| Crystal | Symmetry | Functional | Remark | Result |
|---|---|---|---|---|
| R-3m Sb(0001) on Pm-3m LaPd3(111) | - | r²SCAN+rVV10 | - | interface separation energy 1.58 J m⁻²; closest atomic contact across the interface 2.64 Å; contact potential difference V_CPD 0.891 eV |
| LaAsTe(100) grown on CaS(100), coincidence cell 2 | - | r²SCAN+rVV10 | - | interface separation energy 0.643 J m⁻²; closest atomic contact across the interface 2.79 Å; dipole-induced potential shift at the interface -0.332 eV |
| Cmcm Sr2Ta2O7(010) on P4/nmm SrTiN2(001) | - | r²SCAN+rVV10 | - | interface separation energy 1.08 J m⁻²; closest atomic contact across the interface 2.44 Å; dipole-induced potential shift at the interface 0.586 eV |
| BaF₂(111) grown on BiOF(001) | - | r²SCAN+rVV10 | - | interface separation energy 0.589 J m⁻²; closest atomic contact across the interface 2.57 Å; dipole-induced potential shift at the interface -0.192 eV |
| TmMg(100) on top of Ba₂OTe(001) | - | r²SCAN+rVV10 with HSE06 band edges | this method failed a lab check: a barrier's change between two metals on one substrate; 4f levels left out | electron Schottky barrier -0.144 eV; hole Schottky barrier 2.56 eV |
| hexagonal MoTe₂(0001) grown on MgF₂(100) | - | r²SCAN+rVV10 | - | interface separation energy 0.231 J m⁻²; closest atomic contact across the interface 3.32 Å; dipole-induced potential shift at the interface -0.280 eV |
| Ni₂Ge(001) grown on YOF(011̄2), coincidence cell 2 | - | r²SCAN+rVV10 | this method failed a lab check: work of separation | interface separation energy 1.12 J m⁻² |
| Mn₃Co in contact with amorphous Al₂O₃ | - | r²SCAN with HSE06 band edges | a learned potential made the glass; doubtful | hole Schottky barrier 4.03 eV |
| Fm-3m Al(100) on P4/mmm MnGa(001) | - | r²SCAN+rVV10 | - | interface separation energy 4.20 J m⁻²; closest atomic contact across the interface 2.67 Å |
| I4/mcm W5Si3(100) on Pm-3n Cr3Si(100) | - | r²SCAN+rVV10 | - | interface separation energy 4.40 J m⁻²; closest atomic contact across the interface 2.36 Å; contact potential difference V_CPD 0.288 eV |
| Ge1 Ra1 S3 | P2₁/c, No. 14 | HSE06 with spin-orbit coupling where it matters, at 300 K | - | HSE06 electron DOS mass 2.46 m0 |
| Fm-3m VN(100) on R-3m KNdTe2(10-11) | - | r²SCAN+rVV10 with HSE06 band edges | this method failed a lab check: a barrier's change between two metals on one substrate; 4f levels left out | electron Schottky barrier 0.162 eV; hole Schottky barrier 1.43 eV |
| Ag(100) grown on SiSe₂(110) | - | r²SCAN+rVV10 | - | closest atomic contact across the interface 2.74 Å; dipole-induced potential shift at the interface 0.447 eV |
| P63/mmc Mg(0001) on Pm-3m BaNbO3(100) | - | r²SCAN+rVV10 | - | interface separation energy 0.982 J m⁻²; closest atomic contact across the interface 2.17 Å; contact potential difference V_CPD 1.50 eV |
| P-6m2 MoP(10-11) on Fm-3m Mg2Sn(111) | - | r²SCAN+rVV10 with HSE06 band edges | this method failed a lab check: a barrier's change between two metals on one substrate | electron Schottky barrier 0.0620 eV; hole Schottky barrier -0.0210 eV |
| PbTi₃O₇(001) on AgScO₂(0001) | - | r²SCAN+rVV10 with HSE06 band edges | - | barrier height for holes going from PbTi₃O₇ to AgScO₂ -0.795 eV; barrier height for electrons going from AgScO₂ to PbTi₃O₇ -1.03 eV |